DFT results

[PET-OMat-S (machine-learned potential)] VMnSr2O6 (P4/mmm, #123): shear modulus (Hill average) = 79.86 GPa, Young's modulus (Hill average) = 197.9 GPa, elastic constant C11 = 262.4 GPa, elastic constant C12 = 89.28 GPa, elastic constant C13 = 86.05 GPa, elastic constant C33 = 141.6 GPa